{"formula": "Pt₂RhCu₃", "sg": "P4/mmm, No. 123", "xc": "HISS", "electronic DOS in a window of about ±0.2 eV centered on the Fermi energy [states/eV per atom]": 0.297, "spin polarisation near the Fermi level [%]": -14.81, "largest atomic spin magnetic moment [μB]": 1.539}
{"formula": "B₃As₂Sb", "sg": "Imm2, No. 44", "case": "+1.5% uniaxial strain along [010]", "xc": "DD-r2SCANH", "computed smallest valence-to-conduction band gap at the same k-point [eV]": 1.931}
{"formula": "hexagonal close-packed Ir", "xc": "OFR2", "electronic DOS in a window of about ±0.2 eV centered on the Fermi energy [states/eV per atom]": 1.179, "mean Fermi velocity ⟨v_F⟩ [10⁵ m/s]": 5.282}
{"formula": "SnPbCl₂I₂", "sg": "P-1, No. 2", "xc": "B1WC", "computed bandgap energy [eV]": 3.08}
{"formula": "MoRhPt₂Al₄", "sg": "P4mm, No. 99", "xc": "optB86b-vdW", "remark": "doubtful: it includes the strain energy of another functional's geometry", "formation energy from the elements [eV atom⁻¹]": -0.72}
{"formula": "CdBe₆S₇", "sg": "R3m, No. 160", "xc": "HSE06", "formation energy from the elements [eV atom⁻¹]": -1.06}
{"formula": "Ba₂PdCu", "sg": "R3m, No. 160", "xc": "r2SCAN", "phonon-limited basal-plane resistivity at 300 K [uOhm cm]": 27.68, "ρ_ph(300 K) along c [uOhm cm]": 35.20, "λ": 0.306, "electronic MFP λ_e (T = 300 K) [nm]": 7.059}
{"formula": "Ge2Sn2Si3C", "sg": "Amm2", "xc": "r2SCAN", "computed bandgap energy [eV]": 0.00}
{"formula": "In8SnPb", "sg": "C2/m", "case": "-2.4% biaxial strain in the (010) plane", "xc": "r2SCAN", "longest Sn–X distance (X = first-shell neighbor) [Å]": 3.709}
{"formula": "ordered CaOBr₀.₂₅Cl₀.₇₅", "sg": "Cm, No. 8", "xc": "MACE-MPA-0+D3(BJ) (machine-learned potential)", "bulk elastic modulus [GPa]": 26}
{"formula": "ZnCuP₂O₇", "sg": "P1, No. 1", "xc": "SevenNet-l3i5 (machine-learned potential)", "lowest zone-centre optic mode frequency (negative when imaginary) [1/cm]": 76.79}
{"formula": "Zn₃WN₄", "sg": "I-42m, No. 121", "xc": "r2SCAN", "cell parameter a [Å]": 4.623, "lattice constant c [Å]": 9.129, "crystallographic density D_x [g/cc]": 7.421, "mean nearest-neighbor separation [Å]": 1.937, "minimum first-shell distance around N [Å]": 1.878, "longest N–X distance (X = first-shell neighbor) [Å]": 2.047}
{"formula": "HgNi", "sg": "Pm-3m, No. 221", "case": "-2.25% biaxial strain in the (001) plane", "xc": "PET-MAD-S 1.6 (machine-learned potential)", "total energy per atom referenced to zero strain [meV atom⁻¹]": 0.805, "⟨σ_∥⟩ (tension positive) [GPa]": -0.360}
{"formula": "KSePTe", "sg": "Cc, No. 9", "xc": "PBEsol", "hole effective mass m_h* harmonically averaged over directions [m₀]": 1.024, "shear modulus (VRH average) [GPa]": 3.11, "VRH-averaged elastic modulus E [GPa]": 8.53, "largest normal-mode wavenumber at the simulation cell's Brillouin-zone center [1/cm]": 370.1, "Poisson's ratio (Voigt–Reuss–Hill average)": 0.371, "longitudinal wave velocity of the polycrystalline aggregate [km/s]": 2.172}
{"formula": "SrIn₂SnO₆", "sg": "R3, No. 146", "xc": "SevenNet-l3i5 (machine-learned potential)", "elastic stiffness coefficient c44 [GPa]": 46.14, "Poisson's ratio (Voigt–Reuss–Hill average)": 0.328, "longitudinal wave velocity of the polycrystalline aggregate [km/s]": 5.553, "isotropic aggregate V_S [km/s]": 2.807, "Debye temperature Θ_D from the average sound velocity [K]": 387.0}
{"formula": "CsMgCuSe₂", "sg": "Cmme, No. 67", "xc": "r2SCAN", "crystallographic density D_x [g/cc]": 4.340, "mean nearest-neighbor separation [Å]": 2.618, "cell parameter a [Å]": 6.484, "lattice constant b [Å]": 14.73, "lattice constant c [Å]": 6.068, "average distance from the Cs site to its 6 nearest neighbors [Å]": 3.787}
{"formula": "TiGeSi₂O₈", "sg": "Immm, No. 71", "xc": "rigid-ion Morse (force field)", "volume [Å3/atom]": 9.1}
{"formula": "ordered Hg₀.₅Zn₀.₅SnAs₂", "sg": "I-4, No. 82", "case": "on the lattice of HgZnSn2Sb4", "xc": "mBEEF", "computed bandgap energy [eV]": 0.00}
{"formula": "LaTi₃", "sg": "Cmmm, No. 65", "case": "on the lattice of LaSc3", "xc": "LDA", "magnetic moment [μB per atom]": 0.00}
{"formula": "WPt₂Cu", "sg": "P4/mmm, No. 123", "case": "+1.5% biaxial strain in the (100) plane, other dimensions held", "xc": "TM", "electronic DOS in a window of about ±0.2 eV centered on the Fermi energy [states/eV per atom]": 0.475, "mean Fermi velocity ⟨v_F⟩ [10⁵ m/s]": 5.421, "total energy per atom referenced to zero strain [meV atom⁻¹]": 10.28, "⟨σ_∥⟩ (tension positive) [GPa]": 8.241}
{"formula": "Tl5P3S3", "sg": "Pmm2", "xc": "PET-OMat-S (machine-learned potential)", "Debye temperature Θ_D from the average sound velocity [K]": 154.3}
{"formula": "CrZnAl2", "sg": "I-4m2", "xc": "HISS", "remark": "doubtful: a missing or small moment may come from starting with too little spin, or none", "volume [Å3/atom]": 13.3}
{"formula": "TaIrPtNi", "sg": "Pmmm", "xc": "PBEsol", "formation energy from the elements [eV atom⁻¹]": -0.57}
{"formula": "Be₃CdS₂Se₂", "sg": "R3m, No. 160", "xc": "r2SCAN", "computed bandgap energy [eV]": 1.64}
{"formula": "Sr₂ZrPbO₆", "sg": "R3, No. 146", "xc": "PBEsol", "average high-frequency dielectric constant": 5.045, "isotropically averaged refractive index n(λ → ∞)": 2.246, "birefringence (n_e − n_o)": -0.038}
{"formula": "BaSrAuGa", "sg": "R3m, No. 160", "xc": "r2SCAN", "formation energy from the elements [eV atom⁻¹]": -0.58}
{"formula": "PtSnS₂Te₂", "sg": "P3m1, No. 156", "xc": "HSE06+D3(BJ)", "volume [Å3/atom]": 23.4}
{"formula": "ordered Mg₀.₂₅Cd₀.₂₅Zn₀.₅Se₀.₅S₀.₅", "sg": "C2, No. 5", "case": "-0.75% biaxial strain in the (001) plane", "xc": "LDA", "volume [Å3/atom]": 22.6}
{"formula": "Sc₃Ni₂Zn", "sg": "P4/mmm, No. 123", "xc": "HSE06", "elastic stiffness coefficient c44 [GPa]": 52.83, "Poisson's ratio (Voigt–Reuss–Hill average)": 0.280, "longitudinal wave velocity of the polycrystalline aggregate [km/s]": 5.589, "isotropic aggregate V_S [km/s]": 3.088, "Debye temperature Θ_D from the average sound velocity [K]": 400.5}
{"formula": "Ta3Mo5", "sg": "P4/mmm", "xc": "PBEsol", "volume [Å3/atom]": 16.1}
{"formula": "In₄Sb₃Se", "sg": "I-42m, No. 121", "xc": "r2SCAN+SOC", "electronic DOS in a window of about ±0.4 eV centered on the Fermi energy [states/eV per atom]": 0.291}
{"formula": "V₂Ir₃In", "sg": "P4/mmm, No. 123", "xc": "HSE06", "lowest zone-centre optic mode frequency (negative when imaginary) [1/cm]": 57.86}